First-principles data

Within r2SCAN meta-GGA, MoAg [R$\bar{3}$m] is found to have a ΔE$_{f}$ of 0.55 eV atom⁻¹.

Within RPA@r2SCAN, ScTiN$_{2}$ [P4/mmm] is found to have a ΔE$_{f}$ of -1.89 eV atom⁻¹.

Within GGA-PBEsol, YSiNO$_{2}$ [Imma] is found to have a ΔE$_{f}$ of -2.50 eV atom⁻¹.

Within GGA-PBEsol, Ca2HgO2Cl2 [C2/m] is found to have a ΔE$_{f}$ of -2.10 eV atom⁻¹.

Within GGA-PBEsol, HfTi$_{4}$C$_{5}$ [R$\bar{3}$m] is found to have a ΔE$_{f}$ of -0.91 eV atom⁻¹.

Within r2SCAN meta-GGA, SrPtGa2Si [I4mm] is found to have a ΔE$_{f}$ of -0.73 eV atom⁻¹.

Within r2SCAN meta-GGA, Mo$_{5}$Ag$_{3}$ [C2/m] is found to have a ΔE$_{f}$ of 0.55 eV atom⁻¹.

Within DFT-LDA, Sr$_{2}$MgAl$_{7}$ [P$\bar{4}$m2] (remark: doubtful: it includes the strain energy of another functional's geometry) is found to have a ΔE$_{f}$ of -0.24 eV atom⁻¹.

Pb$_{2}$CdHgSe$_{4}$ [P3m1] was studied in HSE06 hybrid DFT, where its ΔE$_{f}$ equals -0.46 eV atom⁻¹.

Within GGA-PBEsol, K$_{2}$SrPbGe$_{2}$O$_{7}$ [P3] is found to have a ΔE$_{f}$ of -1.82 eV atom⁻¹.

KNbS2 [P-6m2] was studied in RPA@r2SCAN, where its ΔE$_{f}$ equals -1.43 eV atom⁻¹.

Sr$_{2}$GeS$_{3}$ [C2/c] was studied in DFT-LDA, where its ΔE$_{f}$ equals -1.62 eV atom⁻¹.

Within GGA-PBEsol, In4Al3P4Sb3 [R3m] is found to have a ΔE$_{f}$ of -0.17 eV atom⁻¹.

Within DFT-LDA, NbMo$_{2}$O$_{8}$ [C2/m] (remark: doubtful: it includes the strain energy of another functional's geometry) is found to have a ΔE$_{f}$ of -2.47 eV atom⁻¹.

Sn$_{6}$CuTe$_{2}$ [P$\bar{6}$2m] was studied in r2SCAN meta-GGA, where its ΔE$_{f}$ equals 0.16 eV atom⁻¹.

Within GGA-PBEsol, CuCo$_{2}$Sn$_{2}$ [Pmma] is found to have a ΔE$_{f}$ of -0.13 eV atom⁻¹.

Within vdW-DF2, MnCo8 [I4/mmm] (remark: doubtful: it includes the strain energy of another functional's geometry) is found to have a ΔE$_{f}$ of 0.06 eV atom⁻¹.

FeMn [R$\bar{3}$m] was studied in r2SCAN meta-GGA (remark: not the ground state; doubtful), where its ΔE$_{f}$ equals 0.63 eV atom⁻¹.

TaMo$_{3}$S$_{8}$ [Imm2] was studied in r2SCAN+D3(BJ), where its ΔE$_{f}$ equals -1.11 eV atom⁻¹.

Sc$_{3}$Ir$_{2}$Cd$_{3}$ [P$\bar{6}$2m] was studied in r2SCAN+SOC, where its ΔE$_{f}$ equals -0.63 eV atom⁻¹.

C$_{4}$H$_{4}$I$_{2}$ZnN$_{2}$ [Imma] was studied in rVV10, where its ΔE$_{f}$ equals -0.19 eV atom⁻¹.

Within r2SCAN meta-GGA, Mg3Cu4Sn [I4/mmm] is found to have a ΔE$_{f}$ of -0.06 eV atom⁻¹.

Within PET-OMat-S (machine-learned potential), YIr3Si2 [P6/mmm] is found to have a ΔE$_{f}$ of -0.92 eV atom⁻¹.

TaW2N3 [R32] was studied in SCAN, where its ΔE$_{f}$ equals -0.51 eV atom⁻¹.